We ran r2SCAN on the Ru-B pair (Ru on Cu's site and interstitial B) in Cu in Fm-3m (108-site supercell, 4.09 Å apart, sharing 1 host neighbour, B beside 6 Cu) and found that its change in the relaxation volume on pairing is 0.1 Å³, its largest displacement of a host atom is 0.20 Å, its Bader charge of Ru is -0.26 e, its shortest Ru-Cu distance is 2.51 Å, its displacement of Ru off the lattice site is 0.04 Å and its Bader charge of B is -0.24 e.

We ran PBEsol on HSE06 geometries on a vacant oxygen site next to a vacant oxygen site (VO–VO) in hexagonal La2O3 in P-3m1 (charge -2, spin 1, on the O site with 6 La at a mean 2.73 Å and the O site with 4 La at a mean 2.39 Å, about Cs symmetry, nucleus: La with 6 O at 2.35 to 2.77 Å, 3.74 Å from the atom with the most spin) and found that its net spin on the atom (in its Voronoi cell) is 0.097 electrons.